Computed values

r2SCAN+rVV10 gives W_6 cluster supported on a MoTe<sub>2</sub> monolayer (unreacted with the surface) (remark: this method missed its lab check; rests on an intact structure that is metastable against reacting with the surface; the program warned about an electronic state) an energy of the heaped or upright form less the flat-lying form of -2.85 eV. RPBE//rev-vdW-DF2 predicts that the reaction Al(CH2CHCH2)(C2H5)2* → Al(C2H5)2* + CH2CHCH2* on Al/Co-terminated CoAl(110) (remark: this method puts whole depositions too far uphill; a bond is so stretched that an adsorbate may be little more than its pieces) has a Δ<sub>r</sub>E for separately adsorbed species of -0.13 eV. B3LYP-D4/C-PCM predicts that the first intermediate in the aqueous cleavage of the Si-Si bond of SiH(OH)2-SiH3 (a cluster model of silicon) by OH⁻ (3 further explicit waters, etchant at 1 mol/L, associative path; at this point: adduct) has a Si–Si(leaving group) distance of 2.368 Å. r2SCAN-D4//ωB97X-D3(BJ) gives the gas-phase dissociative ionization e⁻ + ZrCl2(OiPr) → ZrCl2⁺ + OiPr + 2 e⁻ (remark: not checked against measurements) a thermochemical threshold at 0 K of 12.40 eV. harmonic transition-state theory on r2SCAN+rVV10//rev-vdW-DF2 gives *Al(CH<sub>3</sub>)F<sub>2</sub> → *AlF<sub>2</sub> + *CH<sub>3</sub> on the Al-terminated (110) facet of Al<sub>3</sub>Ta (remark: the same calculation in rev-vdW-DF2 missed its lab check on barriers) a log10 of the forward rate coefficient in s⁻¹ at 200 °C of 1.4, a log10 of the forward rate coefficient in s⁻¹ at 300 °C of 3.4, a log10 of the forward rate coefficient in s⁻¹ at 400 °C of 4.7, a base-10 logarithm of the per-site reverse rate constant in s⁻¹ at 300 °C and unit coverages of 11.2 and a common logarithm of the reaction probability per molecule striking the surface from the gas at 300 °C of 0.0. B3LYP-D4/C-PCM predicts that Si-H bond breaking by aqueous H<sub>2</sub>F<sub>3</sub>⁻ etchant on silicon (Si(SiH<sub>3</sub>)<sub>3</sub>-H cluster model) (3 further explicit waters, etchant at 1 mol/L, associative path) (remark: this method missed its lab check) has a G(top) − G(bottom) at 25 °C for the two points that set the ωB97M-V barrier of 100.6 kJ/mol. r2SCAN on r2SCAN+rVV10 geometries gives a C atom (in C2H5S; bonded to 2 H, C and S) of the adsorbed product of the step OH* + EtSH → SEt* + H2O on hydroxylated wurtzite ZnO(0001), with 5.6 bridging OH per nm² (coverage 0.92 per nm²) (remark: the slab has an unscreened polarization field; the product may have lower forms) a C Bader charge (ground state) of -0.06 e, a Bader atomic charge q(C) in the core-hole final state, hole charge counted of -1.06 e and a change in adsorbate Bader electron population from the ground state to the core-hole state (overestimates electron transfer) of 0.25. B2GP-PLYP-D3(BJ)//ωB97X-D3(BJ) predicts that the gas-phase ion-pair formation e⁻ + TiCp(OH)3 → Ti(OH)3⁺ + Cp⁻ + e⁻ (remark: not checked against measurements) has a thermochemical threshold at 0 K of 8.56 eV. rev-vdW-DF2 predicts that TiF<sub>4</sub>(ad) + Al(CH<sub>3</sub>CH(CH<sub>2</sub>)CH<sub>3</sub>)3(ad) → TiF<sub>3</sub>(ad) + Al(CH<sub>3</sub>CH(CH<sub>2</sub>)CH<sub>3</sub>)3F(ad) on Al<sub>3</sub>Ti(110) (Al-terminated) (remark: this method missed its lab check; the saddle is only one stage's, and another may be higher; DFT didn't follow the whole path) has an E<sub>act</sub> vs. separately adsorbed reactants of 1.42 eV. r2SCAN+rVV10 predicts that the hydroxylated monoclinic HfO<sub>2</sub>(-111) surface bearing 2.3 terminal OH/nm² and 2.3 bridging OH/nm², after 1.5 OH/nm² were substituted by F (1.31 nm² cell) has a valence band maximum of the slab relative to vacuum of -7.12 eV and a slab E<sub>C</sub> relative to the vacuum level of -2.30 eV. HSE06//r2SCAN+rVV10 predicts that initially bare InP(110), after adsorbing 8.2 HBr per nm² (1.47 nm² cell) (remark: a rebuilt layer, which a real surface needn't reach; r2SCAN+rVV10 missed its lab check on level shifts) has a VBM of the upper half of the slab vs. vacuum of -6.32 eV and a conduction band minimum of the slab's upper half relative to vacuum of -4.05 eV. PBE0-D3(BJ)//ωB97X-D3(BJ) gives dissociative electron attachment to gas-phase SiFClBr<sub>2</sub> yielding SiFBr<sub>2</sub>⁻ + Cl (remark: not checked against measurements) a thermochemical threshold at 0 K of 1.71 eV. PBE0-D3(BJ)//ωB97X-D3(BJ) gives gaseous CoBr(CO)3 (name: bromotricarbonylcobalt) (remark: a ground state's spin is unsure) an electronic energy of the singlet state with respect to the triplet state of 0.43 eV. ωB97M-V/SMD//B3LYP-D4 gives the fourth transition state in the aqueous cleavage of the Si-N bond of Si(NH2)3-NHBH2 (a cluster model of SiBN) by HF with H3O⁺ (3 further explicit waters, etchant at 1 mol/L, its parts already together, associative path; at this point: Si-F forms) a Wiberg bond order (WBO) of the silicon–nitrogen bond to the leaving group of 0.70, an IAO charge on the central Si atom of 1.77 e, a q<sub>IAO</sub>(leaving N) of -0.95 e and a Wiberg bond index of the forming Si–F bond of 0.09. PBEsol on HSE06 geometries predicts that interstitial H (charge +1; 4.7 Å into the amorphous SiO2 from the interface; nearest its centre are H at 0.0 Å, O at 1.0 Å and O at 1.4 Å) in a stack of SiO2 on Si(001) under 1.5% biaxial tension (remark: atoms' shifts narrowly missed their lab check; one small model of the interface) has an initial-state contribution to the defect-induced Si 2p binding-energy shift of an atom 2.5 Å from the defect's center of 1.13 eV, an initial-state contribution to the defect-induced O 1s binding-energy shift of an atom 2.7 Å from the defect's center of 1.12 eV, an initial-state contribution to the defect-induced O 1s binding-energy shift of an atom 2.8 Å from the defect's center of 0.96 eV, an initial-state contribution to the defect-induced O 1s binding-energy shift of an atom 2.9 Å from the defect's center of 0.83 eV, an initial-state contribution to the defect-induced Si 2p binding-energy shift of an atom 3.2 Å from the defect's center of 0.86 eV and an initial-state contribution to the defect-induced O 1s binding-energy shift of an atom 3.2 Å from the defect's center of 1.06 eV. r2SCAN+rVV10 predicts that Pca2₁ ZrO<sub>2</sub> with 3.12% La on cation sites and 1.56% F on anion sites (stress-free, one quasi-random Zr31LaO63F cell) has a density ρ of 6.041 g cm⁻³ and an effective polar optical phonon frequency of 299 cm^-1. rev-vdW-DF2 predicts that 3L WS<sub>2</sub> (AbA BaB AbA) (sites lettered from the bottom, anions in capitals) (remark: not checked against measurements) has a ⟨φ⟩_2 − ⟨φ⟩_1 (layer averages of the electrostatic potential at the atoms, numbered from the lowest layer) of 8.0 mV and a ⟨φ⟩_3 − ⟨φ⟩_2 (layer averages of the electrostatic potential at the atoms, numbered from the lowest layer) of -8.0 mV. HSE06 gives Lu-substituted polar orthorhombic Hf<sub>0.5</sub>Zr<sub>0.5</sub>O<sub>2</sub> with Lu on 6.25% of cation sites and 1.56% of the O sites vacant to compensate it (stress-free, one quasi-random Hf15Zr15Lu2O63 cell) (remark: not checked against measurements) a unit-cell dimension a of 5.263 Å, a b of 5.058 Å and a cell length c of 5.095 Å. rev-vdW-DF2 gives decomposition of adsorbed CH<sub>2</sub>CC to adsorbed CH<sub>2</sub> and adsorbed C2 on the Mo(111) surface (remark: not checked against measurements) a Δ<sub>r</sub>E for separately adsorbed species of -0.05 eV. r2SCAN gives Ta-site Pd in amorphous Ta<sub>2</sub>N (mean over sites) (remark: not checked against measurements; a learned potential made the glass; some hops differ from the host atom's; only 1 site gave a value; sites were chosen for an easy hop of the host's atom) an energy gained on bringing a Ta vacancy from far away to a neighbouring site of 0.17 eV and a vacancy-hop activation energy relative to Ta self-diffusion (migration barrier difference minus binding energy) of -0.59 eV. r2SCAN with HSE06 band edges gives Fe on Sc's site in ScAl7N8 (Cm) (an ordered alloy) (remark: a charge may not be stable; the carriers may be the host's own; this method missed its lab check) a most positive stable charge of 3 e. LDA on r2SCAN+rVV10 geometries gives C on the N site at the 180° domain boundary on the (10-10) plane in wurtzite AlN (the zigzag inversion boundary IDB*, at +2% biaxial strain across the polar axis, charge -1, one defect per 93 Å² of wall) (remark: not checked against measurements; uncorrected for its images' field, which can attract the wall) a defect-to-DW binding energy (positive means attraction) of 0.027 eV and an absolute energy difference between the two domains of 0.000 eV. r2SCAN+rVV10 gives TaCl5 adsorbed on bare α-Al2O3(0001) (coverage 0.73 per nm², intact) a shortest Ta(adsorbate)-O(surface) bond length of 2.12 Å, a shortest Cl(adsorbate)-Al(surface) bond length of 2.19 Å and a largest Ta-Cl bond length change upon adsorption of 0.344 Å. ωB97M-V//ωB97X-D3(BJ) gives SnO⁺ formation from gas-phase Sn(O)H (e⁻ + Sn(O)H → SnO⁺ + H + 2e⁻) (remark: not checked against measurements) a thermochemical threshold at 0 K of 10.27 eV. r2SCAN predicts that a regular Si-O bond near the interface of SiO2 on the polar faces of GaN (1.3 Å into the amorphous SiO2 from interface 1, the Ga face, (0001), of GaN against SiO2, total charge 0, reaction: among the atoms of Si-O + H2, a step that breaks Ga-O and H-H and forms Ga-H and O-H) (remark: one path at one site in one model; a more direct path may be much lower; not checked against measurements) has a ΔE‡ (forward) of 2.65 eV and a back-reaction barrier, E<sub>b</sub>,rev of 2.44 eV. r2SCAN with semicore states predicts that an O atom (bonded to 2 In, 1 Ga and 1 Zn at 1.98 to 2.20 Å) in InGaZnO<sub>4</sub> quenched into the amorphous state at 3 K ps⁻¹ (defect-free, quenched sample 1) (remark: such values missed their lab check; a learned potential made the glass) has a ¹⁷O quadrupole coupling C_Q (eQV_zz/h) of 4.16 MHz. ωB97M-V/SMD//B3LYP-D4 predicts that the aqueous cleavage of the B-N bond of B(OH)2-NHBH2 (a cluster model of boron nitride) by water (3 further explicit waters, in pure water, associative path) (remark: this method missed its lab check; a lower path may exist) has a gas-phase electronic contribution to the activation free energy at 25 °C of 121.3 kJ/mol, a continuum solvation component of the Gibbs free energy barrier at 25 °C of -55.8 kJ/mol, a contribution of the zero-point energy change to the free energy of activation at 25 °C of -4.1 kJ/mol, a thermal enthalpy term in the activation free energy at 25 °C of -2.6 kJ/mol and a −TΔ‡S (25 °C) of 47.4 kJ/mol. ωB97M-V/SMD//B3LYP-D4 with no outer waters gives [Co(C<sub>5</sub>H<sub>5</sub>N)(H<sub>2</sub>O)<sub>5</sub>]²⁺(aq) (octahedral, quartet, ligand bound by 1 ring N; ligand, in any protonation state: pyridine) a Co–N(ring) WBI of 0.22, a lowest Co–O(H2O) WBI of 0.15 and a maximum cobalt–water bond order (Wiberg) of 0.16. PBE0-D3(BJ) predicts that the gas-phase reaction Ti(SH)4 → Ti(SH)3 + SH (remark: not checked against measurements) has a BDE at 298 K of 295.2 kJ/mol and a reaction entropy at 298 K and 1 bar of 176 J/(mol K). r2SCAN+rVV10 gives the band of the antisymmetric deformation of CH3 bonded to C (mixed with the scissor of CH2 bonded to C and N; antisymmetric deformation of CH3 bonded to N; 7 modes per cell) at the reacting site after the step N-H* + Hf(NEtMe)4 → N-Hf(NEtMe)3* + HNEtMe on SiO<sub>2</sub>(101) (α-cristobalite, 4.9 NH<sub>2</sub>/nm²) (1.6 nm² cell) (remark: such values missed their lab check in r2SCAN+rVV10; one of several forms of this termination; the product may have lower forms) an ω<sub>harm</sub> (lowest mode of the band) of 1460 cm^-1, a harmonic vibrational frequency of the band's highest mode of 1496 cm^-1, a harmonic vibrational frequency for an electric field normal to the surface of 1474 cm^-1 and a harmonic IR band position for light polarized parallel to the surface of 1479 cm^-1. ωB97X-D3(BJ) gives the reactant complex of the gas-phase protolysis WH2Cp2 + HI → WHCp2I + H2 (singlet) a molar entropy at 298 K and 1 bar referenced to the isolated reactants of -132.3 J/(mol K) and a Σq_Hirshfeld (atoms of reactant 1) of 0.11 e. scalar-relativistic r2SCAN predicts that the isolated neutral Rb–Au diatomic system (lowest electronic state found, head-on collision, by centre-of-mass energy) (remark: not checked against measurements) has a r<sub>min</sub>(E = 1000 eV) of 0.713 Å and a r<sub>min</sub>(E = 3000 eV) of 0.520 Å.